Computed values

According to DFT (LDA), rhombohedral InGa3P4 (R3m) (+2.4% uniaxial strain along [1-100], other dimensions held) has a harmonic average of the effective mass of holes over crystal directions of 0.187 m0, an E_strain of 5.676 meV/atom and a uniaxial stress (tension positive) of 3.528 GPa. According to DFT (PBE), tetragonal RbLaHf2S6 (P4/mmm) has a harmonic average of the effective mass of holes over crystal directions of 0.694 m0. At the TPSS level, corundum-type Mg4Ta2O9 (P-3c1) (remark: doubtful) shows a harmonic average of the effective mass of holes over crystal directions of 2.765 m0. At the DFT (r2SCAN) level, monoclinic Mg4HfSiO8 (C2/m) (remark: doubtful) shows a harmonic average of the effective mass of holes over crystal directions of 3.277 m0. At the DFT (r2SCAN) level, monoclinic Pb3ZrHf2O9 (Cm) (remark: doubtful) shows a harmonic average of the effective mass of holes over crystal directions of 0.866 m0. At the DFT (PBEsol) level, tetragonal Li4SrSe2I2 (P4/mmm) (+2% uniaxial strain along [110], other dimensions held) shows a harmonic average of the effective mass of holes over crystal directions of 0.674 m0, an E_strain of 1.611 meV/atom and a uniaxial stress (tension positive) of 0.947 GPa. According to MS2, rhombohedral zinc silicon nitride (R3m) (at 5 GPa) has a harmonic average of the effective mass of holes over crystal directions of 0.628 m0. At the AM05 level, rhombohedral ZnCdGaSc3O8 (R3m) (on the lattice of ZnCdGaAl3O8) shows a harmonic average of the effective mass of holes over crystal directions of 0.965 m0. At the AM05 level, hexagonal Sr3ReH7 (P6_3/mmc) shows a harmonic average of the effective mass of holes over crystal directions of 2.185 m0. At the DFT (PBEsol) level, LaYAl2O6 (P4/mmm) shows a harmonic average of the effective mass of holes over crystal directions of 1.314 m0. At the DFT (PBE) level, orthorhombic Na2LiS3 (Amm2) (+2% biaxial strain in the (001) plane) shows a harmonic average of the effective mass of holes over crystal directions of 0.900 m0. At the vdW-DF-cx level, orthorhombic PbSrHfSnO6 (Pmmm) (at 12 GPa) shows a harmonic average of the effective mass of holes over crystal directions of 0.583 m0. At the DFT (PBE) level, orthorhombic Al4P3As (Amm2) (on the lattice of Ga4P3As) shows a harmonic average of the effective mass of holes over crystal directions of 0.306 m0. At the vdW-DF level, Al2PAs (Cm) (on the lattice of Ga2PAs) shows a harmonic average of the effective mass of holes over crystal directions of 0.311 m0. According to DFT (PBEsol), ScCu3In2O6 (C2/m) (-0.8% biaxial strain in the (001) plane) (remark: doubtful) has a harmonic average of the effective mass of holes over crystal directions of 2.797 m0. At the revTPSS level, tetragonal BaSrHf2O6 (P4/mmm) (remark: doubtful) shows a harmonic average of the effective mass of holes over crystal directions of 1.204 m0.